Computed values

- a-GeO$_{2}$, reaction Ge-O + HF → Ge-F + H-O of one molecule with one Ge-O bond, for one 1.73 Å Ge–O bond chosen for its low-energy transition state, attacked Ge coordinated by 4 O, leaving O by 2 Ge, Ge–O–Ge angle 130°: r2SCAN on r2SCAN+rVV10 geometries (remark: not checked against measurements; a learned potential made the glass) energy of the pre-reaction complex relative to the gas-phase molecule and the bare glass -0.51 eV
- SiBCN glass (H atomic fraction 8%, model stoichiometry Si$_{28}$B$_{24}$N$_{54}$C$_{8}$H$_{10}$), reaction B-C + NH3 → B-NH2 + H-C of one molecule with one B-C bond, at one representative 1.62 Å B–C bond, attacked B coordinated by 2 N and 1 C, leaving C by 3 B and 1 Si at 104°, 113° and 133° to that bond: r2SCAN+rVV10 (remark: not checked against measurements; the glass is a bond-switching model; other bonds change too; this glass's gap and easiest reactions may be those of defects) energy of the pre-reaction complex relative to the gas-phase molecule and the bare glass -0.89 eV
- silicon-rich a-SiN:H ([H] = 13 at.%, cell composition Si$_{52}$N$_{56}$H$_{16}$), reaction Si-N + H2O → Si-OH + H-N of one molecule with one Si-N bond, at one 1.81 Å bond picked for a low product, with the attacked Si bonded to 1 H, 2 N and 1 Si, and the leaving N to 3 Si at angles of 107° and 133° to the bond: r2SCAN on r2SCAN+rVV10 geometries (remark: not checked against measurements; the glass is a bond-switching model; includes a lasting rearrangement of the glass) energy of the pre-reaction complex relative to the gas-phase molecule and the bare glass -0.20 eV
- hydrogenated amorphous silicon carbonitride (SiCN:H) with 39% H (modelled as Si36N22C28H54), reaction Si-CH3 + NH3 → Si-NH2 + CH4 of one molecule with one Si-CH3 bond, at one 1.87 Å bond picked as typical, with the attacked Si bonded to 2 N and 2 C, and the leaving C to 3 H and 1 Si at angles of 107°, 111° and 115° to the bond: r2SCAN+rVV10 (remark: not checked against measurements; the glass is a bond-switching model; other bonds change too) energy of the pre-reaction complex relative to the gas-phase molecule and the bare glass 0.88 eV
- amorphous SiOₓ with x = 1.5 (modelled as Si44O66), reaction Si-Si + NH3 → Si-NH2 + H-Si of one molecule with one Si-Si bond, at one 2.42 Å bond picked for a low transition state, with the attacked Si bonded to 2 O and 2 Si, and the leaving Si to 2 O and 2 Si at angles of 102°, 111° and 117° to the bond: r2SCAN+rVV10 (remark: not checked against measurements; the glass is a bond-switching model) energy of the pre-reaction complex relative to the gas-phase molecule and the bare glass -0.27 eV
- a-HfAl$_{2}$O$_{5}$, reaction Al-O + NH3 → Al-NH2 + H-O of one molecule with one Al-O bond, representative scissile bond of 1.82 Å, attacked Al center 5-fold coordinated by O, departing O 3-fold by Al, angled 98° and 132° from that bond: r2SCAN+rVV10 (remark: not checked against measurements; a learned potential made the glass; other bonds change too; the search is unsure in glasses with a metal) energy of the pre-reaction complex relative to the gas-phase molecule and the bare glass 1.31 eV
- borophosphosilicate glass with three B and two P to 14 Si (modelled as Si28B6P4O75), reaction B-O + H2 → B-H + H-O of one molecule with one B-O bond, at one 1.35 Å bond picked as typical, with the attacked B bonded to 3 O, and the leaving O to 1 B and 1 Si at an angle of 149° to the bond: r2SCAN+rVV10 (remark: not checked against measurements; the glass is a bond-switching model) energy of the pre-reaction complex relative to the gas-phase molecule and the bare glass -0.11 eV
- organosilicate glass (SiCOH) with CH2 as a quarter of its bridges (modelled as Si32C16O48H32), reaction Si-C + NH3 → Si-NH2 + H-C of one molecule with one Si-C bond, at one 1.86 Å bond picked for a low transition state, with the attacked Si bonded to 2 O and 2 C, and the leaving C to 2 H and 2 Si at angles of 105°, 106° and 126° to the bond: rev-vdW-DF2 on r2SCAN+rVV10 geometries (remark: not checked against measurements; the glass is a bond-switching model) energy of the pre-reaction complex relative to the gas-phase molecule and the bare glass -0.37 eV
- amorphous SiO2, reaction Si-O + HBr → Si-Br + H-O of one molecule with one Si-O bond, at one 1.62 Å bond picked for a low product, with the attacked Si bonded to 4 O, and the leaving O to 2 Si at an angle of 143° to the bond: rev-vdW-DF2 on r2SCAN+rVV10 geometries (remark: not checked against measurements; a learned potential made the glass) energy of the pre-reaction complex relative to the gas-phase molecule and the bare glass -0.25 eV
- 7 at.% F-doped silica glass (SiOF) modeled as Si$_{36}$F$_{8}$O$_{68}$, reaction Si-F + H2O → Si-OH + HF of one molecule with one Si-F bond, one 1.58 Å bond sampled as typical, leaving F initially bonded to 1 Si, attacked Si lying 1.58 Å from its F neighbour and 1.60, 1.62 and 1.62 Å from its three O neighbours: r2SCAN+rVV10 (remark: not checked against measurements; the glass is a bond-switching model) energy of the pre-reaction complex relative to the gas-phase molecule and the bare glass -0.45 eV
- amorphous MgAl2O4, reaction Mg-O + H2O → Mg-OH + H-O of one molecule with one Mg-O bond, at one 2.2 Å bond picked as typical, with the attacked Mg bonded to 5 O, and the leaving O to 2 Al and 2 Mg at angles of 90°, 95° and 106° to the bond: rev-vdW-DF2 on r2SCAN+rVV10 geometries (remark: not checked against measurements; a learned potential made the glass; other bonds change too; the search is unsure in glasses with a metal) energy of the pre-reaction complex relative to the gas-phase molecule and the bare glass 1.16 eV
- a-MgSiO$_{3}$, reaction Si-O + NH3 → Si-NH2 + H-O of one molecule with one Si-O bond, at one 1.56 Å bond picked for a low transition state and for a low product, with the attacked Si bonded to 4 O, and the leaving O to 1 Si and 1 Mg at an angle of 135° to the bond: PBE0-D3(BJ) on r2SCAN+rVV10 geometries (remark: not checked against measurements; a learned potential made the glass; other bonds change too; the search is unsure in glasses with a metal) energy of the pre-reaction complex relative to the gas-phase molecule and the bare glass -1.20 eV
- amorphous Zr2Al2O7, reaction Al-O + NH3 → Al-NH2 + H-O of one molecule with one Al-O bond, at one 1.85 Å bond picked for a low transition state, with the attacked Al bonded to 5 O, and the leaving O to 1 Al and 3 Zr at angles of 91°, 101° and 110° to the bond: r2SCAN+rVV10 (remark: not checked against measurements; a learned potential made the glass; the search is unsure in glasses with a metal) energy of the pre-reaction complex relative to the gas-phase molecule and the bare glass -0.33 eV
- a-Al$_{2}$O$_{3}$, reaction Al-O + H2 → Al-H + H-O of one molecule with one Al-O bond, representative scissile bond of 1.79 Å, attacked Al center 5-fold coordinated by O, departing O 3-fold by Al, angled 121° and 129° from that bond: r2SCAN+rVV10 (remark: not checked against measurements; a learned potential made the glass; the search is unsure in glasses with a metal) energy of the pre-reaction complex relative to the gas-phase molecule and the bare glass 1.01 eV
- organosilicate glass (SiCOH) with CH3/Si = 1 (Si$_{22}$C$_{22}$O$_{33}$H$_{66}$ model), reaction Si-CH3 + H2O → Si-OH + CH4 of one molecule with one Si-CH3 bond, single typical site: bond length 1.84 Å, Si under attack with 3 O and 1 C neighbors, departing C with 3 H and 1 Si neighbors and angles to the bond of 109°, 111° and 113°: r2SCAN+rVV10 (remark: not checked against measurements; the glass is a bond-switching model) energy of the pre-reaction complex relative to the gas-phase molecule and the bare glass -0.14 eV
- porous organosilicate glass (SiCOH) with two methyl groups to three Si (modelled as Si27C18O45H54), reaction Si-O + HCl → Si-Cl + H-O of one molecule with one Si-O bond, at one 1.63 Å bond picked for a low transition state, with the attacked Si bonded to 3 O and 1 C, and the leaving O to 2 Si at an angle of 144° to the bond: rev-vdW-DF2 on r2SCAN+rVV10 geometries (remark: not checked against measurements; the glass is a bond-switching model) energy of the pre-reaction complex relative to the gas-phase molecule and the bare glass -0.32 eV
- BSG oxide with a 4:15 B-to-Si atomic ratio (simulation cell Si$_{30}$B$_{8}$O$_{72}$), reaction B-O + NH3 → B-NH2 + H-O of one molecule with one B-O bond, for cleavage of an individual 1.36 Å B–O bond chosen for a low-lying transition state, target B bearing 3 O, departing O shared by 1 B and 1 Si, bridging angle 141°: r2SCAN+rVV10 (remark: not checked against measurements; the glass is a bond-switching model) energy of the pre-reaction complex relative to the gas-phase molecule and the bare glass -1.06 eV
- a-Si$_{2}$N$_{2}$O, reaction Si-N + HF → Si-F + H-N of one molecule with one Si-N bond, one representative 1.75 Å bond, attacked Si coordinated by 2 O and 2 N, leaving N by 3 Si at 131° and 132° to that bond: PBE0-D3(BJ) on r2SCAN+rVV10 geometries (remark: not checked against measurements; a learned potential made the glass) energy of the pre-reaction complex relative to the gas-phase molecule and the bare glass -0.23 eV
- a-SiCN:H with 21 at.% H (modeled as Si$_{46}$N$_{32}$C$_{26}$H$_{28}$), reaction Si-H + H2O → Si-OH + H2 of one molecule with one Si-H bond, at a 1.49 Å scissile bond chosen as representative, where the attacked silicon has 1 H, 1 N and 2 C ligands and the leaving hydrogen binds 1 Si: PBE0-D3(BJ) on r2SCAN+rVV10 geometries (remark: not checked against measurements; the glass is a bond-switching model; other bonds change too; this glass's gap and easiest reactions may be those of defects) energy of the pre-reaction complex relative to the gas-phase molecule and the bare glass -0.39 eV
- Si$_{44}$N$_{62}$H$_{26}$ model of a-SiN:H with 20% hydrogen content, reaction Si-N + H2S → Si-SH + H-N of one molecule with one Si-N bond, one representative 1.77 Å bond, attacked Si coordinated by 1 H and 3 N, leaving N by 3 Si at 106° and 126° to that bond: rev-vdW-DF2 on r2SCAN+rVV10 geometries (remark: not checked against measurements; the glass is a bond-switching model) energy of the pre-reaction complex relative to the gas-phase molecule and the bare glass 1.27 eV
- Si$_{32}$P$_{4}$O$_{74}$ supercell representing PSG with Si/P = 8, reaction P=O + NH3 → P(NH2)-OH of one molecule with one P=O bond, at one 1.45 Å bond picked as typical, with the attacked P bonded to 4 O, and the double bond's O to 1 P: r2SCAN on r2SCAN+rVV10 geometries (remark: not checked against measurements; the glass is a bond-switching model) energy of the pre-reaction complex relative to the gas-phase molecule and the bare glass -0.22 eV
- amorphous SiO$_{2}$ containing one OH for every six silicon atoms (simulated as Si$_{36}$O$_{75}$H$_{6}$), reaction Si-O + H2O → Si-OH + H-O of one molecule with one Si-O bond, attack on Si bonded to 4 O, cleaving one typical 1.62 Å bond to O that bridges 2 Si at 142°: rev-vdW-DF2 on r2SCAN+rVV10 geometries (remark: not checked against measurements; the glass is a bond-switching model) energy of the pre-reaction complex relative to the gas-phase molecule and the bare glass -0.68 eV
- amorphous SiOCN with 11% H (modelled as Si40O40N18C10H14), reaction Si-O + H2 → Si-H + H-O of one molecule with one Si-O bond, at one 1.63 Å bond picked as typical, with the attacked Si bonded to 3 O and 1 C, and the leaving O to 2 Si at an angle of 160° to the bond: rev-vdW-DF2 on r2SCAN+rVV10 geometries (remark: not checked against measurements; the glass is a bond-switching model) energy of the pre-reaction complex relative to the gas-phase molecule and the bare glass 0.27 eV
- amorphous silicon oxycarbide with 9% C and no H (modelled as Si42C10O64), reaction Si-C + H2O → Si-OH + H-C of one molecule with one Si-C bond, at one 1.89 Å bond picked as typical, with the attacked Si bonded to 3 O and 1 C, and the leaving C to 4 Si at angles of 107°, 114° and 117° to the bond: rev-vdW-DF2 on r2SCAN+rVV10 geometries (remark: not checked against measurements; the glass is a bond-switching model) energy of the pre-reaction complex relative to the gas-phase molecule and the bare glass -0.03 eV